{"formula": "Sb8SeS5Te6", "sg": "Pm", "xc": "LC-ωPBE", "theoretical E_g^dir [eV]": 3.826}
{"formula": "tetragonal CsRb2ReO4 (cesium rubidium rhenium oxide)", "sg": "I-4", "xc": "PBEsol", "theoretical E_g^dir [eV]": 2.036}
{"formula": "rhombohedral TlCu2InCl6 (thallium copper indium chloride)", "sg": "R-3", "xc": "r2SCAN", "theoretical E_g^dir [eV]": 1.554}
{"formula": "rhombohedral Li7TaO6 (lithium tantalum oxide)", "sg": "R3", "case": "(10-10)-plane biaxial strain: +1%", "xc": "r2SCAN-L", "theoretical E_g^dir [eV]": 4.878}
{"formula": "orthorhombic GaAl3P2As2", "sg": "Amm2", "case": "(010)-plane biaxial strain: -2.4%", "xc": "HISS", "theoretical E_g^dir [eV]": 2.046}
{"formula": "tetragonal CsAuSe2 (cesium gold selenide)", "sg": "P4/mbm", "case": "under an applied pressure of 1 GPa", "xc": "HSE06", "theoretical E_g^dir [eV]": 2.158, "m_h* (harmonic average over directions) [m₀]": 1.046}
{"formula": "monoclinic LiCuAl2Se2S2", "sg": "C2", "xc": "M11", "theoretical E_g^dir [eV]": 7.987}
{"formula": "rhombohedral SnB2ZrO6", "sg": "R-3", "xc": "HSE06", "theoretical E_g^dir [eV]": 4.651}
{"formula": "ScSbSe3", "case": "two-dimensional crystal, -0.8% in-plane biaxial strain", "xc": "LDA", "theoretical E_g^dir [eV]": 1.383}
{"formula": "orthorhombic CBTS", "sg": "I222", "case": "under an applied pressure of 4 GPa", "xc": "r2SCAN", "theoretical E_g^dir [eV]": 0.933, "measured": "BaCu2SnS4 (trigonal, P31) at ambient pressure: band gap 1.88 eV"}
{"formula": "triclinic C3H5NO2", "sg": "P-1", "xc": "HSE06+D3(BJ)", "theoretical E_g^dir [eV]": 7.271}
{"formula": "antiperovskite Sr3GeO", "sg": "Pnma", "case": "-2.4% axial strain in the [010] direction", "xc": "PBEsol", "theoretical E_g^dir [eV]": 0.217}
{"formula": "Co8P8Te5Se3", "sg": "P1", "case": "-1% biaxial strain in the (001) plane", "xc": "evGW0@r2SCAN", "theoretical E_g^dir [eV]": 1.302}
{"formula": "hexagonal PbZnOTe", "sg": "P6_3mc", "xc": "WC", "theoretical E_g^dir [eV]": 1.829}
{"formula": "TeO3", "sg": "R-3c", "case": "+6.75% shear strain between [1-100] and [11-20]", "xc": "TPSSh", "theoretical E_g^dir [eV]": 2.420}
{"formula": "Hg3Zn5S7Se", "sg": "P3m1", "xc": "MS2", "theoretical E_g^dir [eV]": 0.564}